{"formula": "gaseous tantalum pentafluoride (TaF5)", "case": "Ta atom (bonded to 5 F), free molecule", "xc": "PBEsol ΔSCF on r2SCAN+rVV10 geometries", "remark": "its lab check passed, but lacked some of these elements; its calibration, in a metal, may not carry over; less sure for a transition metal in a compound", "core-level Ta 4f7/2 binding energy (from the vacuum level, calibrated to one measured line) [eV]": 35.33}
{"formula": "elemental silicon (Si)", "case": "manganese-boron pair (Mn(i)–B(Si)), ground-state configuration in each charge state", "xc": "HSE06", "relaxation volume (charge +1, Fermi level at the valence band top) [Å³]": -6.5, "relaxation volume (charge +1, Fermi level at the conduction band bottom) [Å³]": -9.3, "slope of the formation energy with tensile biaxial strain in the (001) plane (charge +1, Fermi level at the valence band top) [meV/%]": 50, "slope of the formation energy with tensile strain under uniaxial stress along [110] (charge +1, Fermi level at the valence band top, minimum over orientations) [meV/%]": 12, "slope of the formation energy with tensile strain under uniaxial stress along [110] (charge +1, Fermi level at the valence band top, maximum over orientations) [meV/%]": 35}
{"formula": "gallium monoarsenide (GaAs)", "sg": "F-43m", "case": "intrinsic-type stacking fault on the (111) plane, 2% in-plane biaxial compression", "xc": "PBEsol on r2SCAN geometries", "step in an electron's potential energy across the fault (going towards the cation face) [eV]": -0.013}
{"formula": "amorphous In-Ga-O with In:Ga = 1:1", "case": "Ga atom (neighbours O at 1.84, 1.86, 1.88 and 1.91 Å; nearest metal Ga at 3.17 Å; 4.32 Å from the defect) at an O vacancy (charge +1; the missing O was bonded to 2 In and 1 Ga; nearest metals In at 1.9 Å, In at 2.0 Å, Ga at 2.3 Å, Ga at 3.6 Å and Ga at 3.6 Å)", "xc": "HSE06 on r2SCAN geometries", "remark": "a learned potential made the glass; this form is never the stable one in HSE06", "net s spin on the atom (in its PAW sphere) [electrons]": 0.005, "net p spin on the atom (in its PAW sphere) [electrons]": 0.005, "net d spin on the atom (in its PAW sphere) [electrons]": 0.001}
{"formula": "NbSi2", "sg": "P6222", "case": "off-center Cl on Nb's site", "xc": "r2SCAN", "relaxation volume (243-site supercell) [Å³]": 8.3, "distance from the defect atom to the nearest Si atom [Å]": 2.24, "displacement of the Cl defect atom from the center of its site [Å]": 0.99, "Bader charge of the Cl defect atom [e]": -0.89}
{"formula": "Ni adatom on Ni/Si-terminated fluorite NiSi2(110)", "case": "surface reconstruction not considered", "xc": "r2SCAN", "remark": "this method missed its lab check on pure metals' adatoms; this ideal face wouldn't be stable in equilibrium", "migration barrier (along [-110]) [eV]": 1.21}
{"formula": "fluorinated (110) surface of rutile SnO2 bearing 9.3 F atoms per nm²", "case": "reaction SnCl* + 3 F* → Sn vacancy + SnF3Cl(g) at a top Sn atom (originally bonded to 5 O and 1 F), lateral cell area of 1.29 nm²", "xc": "HSE06-D3(BJ)//r2SCAN+rVV10", "remark": "not checked against measurements; sensitive to the slab's thickness", "desorption energy of the etch product [eV]": 5.62}
{"formula": "WTe2 (2H, freestanding monolayer) with an in-plane pair of adjacent V_Te defects", "xc": "r2SCAN+rVV10", "remark": "not checked against measurements", "binding energy (positive if they attract) (between neutral defects) [eV]": 0.16}